DFT results

diamond cubic silicon (space group No. 227), substitutional Ag impurity (Ag_Si) by r2SCAN (remark: the spin is unsure) → no. of unpaired electrons for defect charge +1 0.0, no. of unpaired electrons for defect charge 0 1, local magnetic moment on the Ag atom in charge state 0, within its PAW sphere 0.12 μB
2H-tungsten disulfide (space group No. 194), substitutional Rh on the W site (Rh_W) by r²SCAN+rVV10 (remark: the spin is unsure; a lower state may be missing) → no. of unpaired electrons for defect charge -2 1, local magnetic moment on the Rh atom in charge state -2, within its PAW sphere 0.16 μB
rutile MgF2 (space group P42/mnm), N on F's site by r2SCAN (remark: the spin is unsure) → no. of unpaired electrons for defect charge +3 1, no. of unpaired electrons for defect charge +2 0.0, no. of unpaired electrons for defect charge +1 1, no. of unpaired electrons for defect charge 0 2, no. of unpaired electrons for defect charge -1 1, no. of unpaired electrons for defect charge -2 0.0
dysprosium oxide (space group No. 206), substitutional C on the O site (C_O) by r2SCAN (remark: the spin is unsure) → no. of unpaired electrons for defect charge +4 0.0, no. of unpaired electrons for defect charge +3 1, no. of unpaired electrons for defect charge +2 2, no. of unpaired electrons for defect charge 0 2, no. of unpaired electrons for defect charge -1 1, no. of unpaired electrons for defect charge -2 0.0
α-silicon nitride (space group No. 159), substitutional Al on the Si site (Al_Si), Wyckoff position 6c, coordinated by 4 N at an average distance of 1.73 Å by r2SCAN → no. of unpaired electrons for defect charge 0 1, no. of unpaired electrons for defect charge -1 0.0
cubic yttrium oxide, Cu at an interstitial site (Cu_i) by r2SCAN (remark: the spin is unsure; a lower state may be missing; the guest may have taken a host atom's site) → no. of unpaired electrons for defect charge -1 0.0
zinc blende cadmium sulfide (space group No. 216), substitutional Sn on the Cd site (Sn_Cd) by r2SCAN → no. of unpaired electrons for defect charge +2 0.0, no. of unpaired electrons for defect charge +1 1, no. of unpaired electrons for defect charge 0 0.0
2H-tungsten diselenide, substitutional Na on the W site (Na_W) by r²SCAN+rVV10 (remark: the spin is unsure) → no. of unpaired electrons for defect charge 0 1, local magnetic moment on the Na atom in charge state 0, within its PAW sphere 0.00 μB
4H-silicon carbide, substitutional Mg on the C site (Mg_C), site 2a, first coordination shell 4 × Si, average site–Si distance 1.89 Å by r2SCAN (remark: the spin is unsure) → no. of unpaired electrons for defect charge +4 0.0, no. of unpaired electrons for defect charge +3 1, no. of unpaired electrons for defect charge +2 2, no. of unpaired electrons for defect charge 0 0.0, local magnetic moment on the Mg atom in charge state +3, within its PAW sphere 0.05 μB, local magnetic moment on the Mg atom in charge state +2, within its PAW sphere 0.10 μB
boron carbide (space group No. 8), Co at an interstitial site (Co_i) by r2SCAN (remark: a lower state may be missing) → no. of unpaired electrons for defect charge +2 3, no. of unpaired electrons for defect charge +1 2, no. of unpaired electrons for defect charge 0 1, no. of unpaired electrons for defect charge -1 0.0, local magnetic moment on the Co atom in charge state +2, within its PAW sphere 1.96 μB, local magnetic moment on the Co atom in charge state +1, within its PAW sphere 1.38 μB
rutile TiO2 (space group P42/mnm), interstitial Al by r2SCAN (remark: a lower state may be missing) → no. of unpaired electrons for defect charge +3 0.0, no. of unpaired electrons for defect charge +2 1
zinc blende gallium arsenide, substitutional O on the As site (O_As) by r2SCAN → no. of unpaired electrons for defect charge +1 0.0, no. of unpaired electrons for defect charge 0 1, no. of unpaired electrons for defect charge -1 0.0, local magnetic moment on the O atom in charge state 0, within its PAW sphere 0.06 μB
alpha-Al2O3 (space group R-3c), Pd on Al's site by r2SCAN (remark: the spin is unsure) → no. of unpaired electrons for defect charge +1 0.0, no. of unpaired electrons for defect charge 0 1, no. of unpaired electrons for defect charge -1 2, no. of unpaired electrons for defect charge -2 1, no. of unpaired electrons for defect charge -3 0.0, local magnetic moment on the Pd atom in charge state 0, within its PAW sphere 0.61 μB
tungsten trioxide (space group No. 14), substitutional Ge on the W site (Ge_W) by r2SCAN → no. of unpaired electrons for defect charge +3 1, no. of unpaired electrons for defect charge +2 0.0, no. of unpaired electrons for defect charge -2 0.0, local magnetic moment on the Ge atom in charge state +3, within its PAW sphere -0.01 μB
alpha-GeTe (space group R3m), interstitial Cr by r²SCAN+rVV10 (remark: a lower state may be missing) → no. of unpaired electrons for defect charge +2 4, no. of unpaired electrons for defect charge +1 5, no. of unpaired electrons for defect charge 0 4, local magnetic moment on the Cr atom in charge state +2, within its PAW sphere 3.25 μB, local magnetic moment on the Cr atom in charge state +1, within its PAW sphere 3.42 μB, local magnetic moment on the Cr atom in charge state 0, within its PAW sphere 3.28 μB
disilicon dinitride oxide (space group No. 36), substitutional Au on the Si site (Au_Si) by r2SCAN (remark: the spin is unsure) → no. of unpaired electrons for defect charge +2 1, no. of unpaired electrons for defect charge 0 1, no. of unpaired electrons for defect charge -1 0.0, no. of unpaired electrons for defect charge -2 1, no. of unpaired electrons for defect charge -3 0.0, no. of unpaired electrons for defect charge -5 0.0
ZrO2 (space group Pca21), Ba on Zr's site by r2SCAN → no. of unpaired electrons for defect charge +4 0.0, no. of unpaired electrons for defect charge +2 0.0, no. of unpaired electrons for defect charge +1 1, no. of unpaired electrons for defect charge 0 0.0, no. of unpaired electrons for defect charge -1 1, no. of unpaired electrons for defect charge -2 0.0
o-hafnium oxide (space group No. 29), substitutional As on the O site (As_O), at the 4a Wyckoff position with 3 Hf + 1 O neighbours, average distance 2.21 Å by r2SCAN → no. of unpaired electrons for defect charge +5 0.0, no. of unpaired electrons for defect charge +3 0.0, no. of unpaired electrons for defect charge +1 0.0, no. of unpaired electrons for defect charge 0 1, no. of unpaired electrons for defect charge -1 0.0, local magnetic moment on the As atom in charge state 0, within its PAW sphere 0.36 μB
Al7BN8 (space group No. 8), P at an interstitial site (P_i), chemically ordered alloy by r2SCAN (remark: the spin is unsure; a lower state may be missing) → no. of unpaired electrons for defect charge +3 0.0, no. of unpaired electrons for defect charge +1 0.0, no. of unpaired electrons for defect charge 0 1, no. of unpaired electrons for defect charge -1 0.0, no. of unpaired electrons for defect charge -3 0.0, local magnetic moment on the P atom in charge state 0, within its PAW sphere 0.29 μB
ferroelectric lithium tantalate, Ru at an interstitial site (Ru_i) by r2SCAN (remark: the spin is unsure; a lower state may be missing) → no. of unpaired electrons for defect charge +6 2, no. of unpaired electrons for defect charge +5 3, no. of unpaired electrons for defect charge +4 2, no. of unpaired electrons for defect charge +3 1, no. of unpaired electrons for defect charge +2 0.0, no. of unpaired electrons for defect charge +1 1
zinc blende Ge0.5Si0.5, substitutional vanadium on the Ge site by r2SCAN → no. of unpaired electrons for defect charge -1 2, local magnetic moment on the V atom in charge state -1, within its PAW sphere 1.82 μB
GeAsSe (space group No. 52), substitutional F on the Se site (F_Se) by r²SCAN+rVV10 → no. of unpaired electrons for defect charge +1 0.0, no. of unpaired electrons for defect charge 0 1, no. of unpaired electrons for defect charge -1 0.0, local magnetic moment on the F atom in charge state 0, within its PAW sphere 0.05 μB
fluorite calcium fluoride, As at an interstitial site (As_i) by r2SCAN (remark: a lower state may be missing; the spin is unsure) → no. of unpaired electrons for defect charge -2 1, no. of unpaired electrons for defect charge -3 0.0
magnesium oxide (space group No. 225), N at an interstitial site (N_i) by r2SCAN (remark: the spin is unsure; a lower state may be missing) → no. of unpaired electrons for defect charge +3 0.0, no. of unpaired electrons for defect charge +1 2, no. of unpaired electrons for defect charge 0 1, no. of unpaired electrons for defect charge -1 0.0, local magnetic moment on the N atom in charge state +1, within its PAW sphere 0.85 μB, local magnetic moment on the N atom in charge state 0, within its PAW sphere 0.45 μB